Simulation summary

compound	symmetry	case	method	remark	result
trigonal C5Nb2Si2Zr	P3m1	point defect Sn_C (next to 4 Nb), 1 in every 20 substituted	WC	-	electronic DOS in a window of about ±0.4 eV centered on the Fermi energy 0.272 states/eV per atom
orthorhombic GaOTi3	Cmcm	point defect Nb_Ti (site 2 of 2), 1 in every 18 substituted	HSE12	-	electronic DOS in a window of about ±0.4 eV centered on the Fermi energy 0.396 states/eV per atom
cubic Co4N	Pm-3m	point defect Ir_Co (12-fold site), 1 in every 32 substituted	AM05	-	electronic DOS in a window of about ±0.4 eV centered on the Fermi energy 1.249 states/eV per atom; spin polarization near EF -71.12 %; net spin magnetization integrated over the cell 49.74 μB; largest on-site spin moment 1.937 μB
WP2	Cmc21	Na substituting for W, 1 in 12	DFT-PBEsol	-	electronic DOS in a window of about ±0.4 eV centered on the Fermi energy 0.227 states/eV per atom
triclinic C4Hf3Mo	P-1	-	MS-PBEl	-	electronic DOS in a window of about ±0.4 eV centered on the Fermi energy 0.314 states/eV per atom
monoclinic Ag5Sn	C2/m	-	mTASK	-	electronic DOS in a window of about ±0.4 eV centered on the Fermi energy 0.232 states/eV per atom
tetragonal Cu2GaMn	P4/mmm	point defect Sn_Ga, 1 in every 8 substituted	DFT-r2SCAN	-	electronic DOS in a window of about ±0.4 eV centered on the Fermi energy 0.366 states/eV per atom; spin polarization near EF -4.19 %; net spin magnetization integrated over the cell 0.266 μB; largest on-site spin moment 3.700 μB
hexagonal NPdTi2	P6_3/mmc	-	DFT (LDA)	-	electronic DOS in a window of about ±0.4 eV centered on the Fermi energy 0.791 states/eV per atom
cubic MoNbW2	F-43m	point defect Ti_W (next to 4 Mo and 4 W), 1 in every 16 substituted	DFT-PBEsol	-	electronic DOS in a window of about ±0.4 eV centered on the Fermi energy 0.519 states/eV per atom
orthorhombic Ag3F7Fe	Cmmm	point defect V_Ag⁰ (8-fold site), 33 atoms per supercell	DFT-HSE06	not the ground state	electronic DOS in a window of about ±0.4 eV centered on the Fermi energy 0.147 states/eV per atom; spin polarization near EF 99.93 %; net spin magnetization integrated over the cell 11 μB; largest on-site spin moment 4.254 μB
triclinic Ag4Au5Zn4	P-1	point defect Au_i⁰, 26 atoms per supercell	SOGGA11	doubtful: the cell, or its vacuum, may be too small for this result	electronic DOS in a window of about ±0.4 eV centered on the Fermi energy 0.258 states/eV per atom
tetragonal Al3Ru2	I4/mmm	point defect As_Ru, 25% As doping	vdW-DF2	-	electronic DOS in a window of about ±0.4 eV centered on the Fermi energy 0.237 states/eV per atom